Computed values

Within RPBE, the Zn_Cu substitutional defect at the Σ5(310)[001] STGB in fcc Cu (one Zn per 0.20 nm² of grain boundary, 0 K tensile test along the boundary normal without Poisson contraction, 40-site bicrystal, smallest width 3.6 Å, boundary separation 12 Å, strain referenced to the pristine bicrystal length, tensile positive) (remark: not fully relaxed) is found to have a σ_n at ε = 16.5% of 8.4 GPa and a σ_n at ε = 18% of 8.3 GPa.